crystal; symmetry; theory; remark; magnetic moment per atom [μB per atom]
SrZr₃O; #63; r2SCAN; the magnetic order is undecided; 0.04
LiAgGa₂S₄; #82; r²SCAN+rVV10; -; 0.00
CdZn₃Se₄; #215; HSE06; -; 0.00
MnGa2F6; C2/c; r2SCAN; -; 0.00